Calculated properties

crystal; symmetry; functional; result
W2NbS2Se2Te2; P3m1; r²SCAN+D3(BJ); mean density of states in a window of roughly ±0.2 eV centred on EF 0.510 states/eV per atom
RuSnPb; Ima2; PBEsol+DMFT; calculated bandgap energy 0.00 eV